According to SevenNet-l3i5 (machine-learned potential), Au7Ni2 (P-31m) has a bulk modulus of 112 GPa.
At the GGA-PBEsol level, BaSrAl4O8 (P1) shows a length of lattice vector a of 5.134 Å, a length of lattice vector b of 5.166 Å, a lattice parameter c of 8.647 Å, a ρ_calc of 3.827 g/cm^3 and a ⟨dNN⟩ of 1.874 Å.
According to MGGAC, TaNbInB (P-3m1) (keeping the TaNbInC lattice) has a N(E) within ~0.2 eV of EF of 0.213 states/eV per atom.
According to GGA-PBEsol, Mg2Al2O5 (P63/mmc) has a bulk modulus of 172 GPa.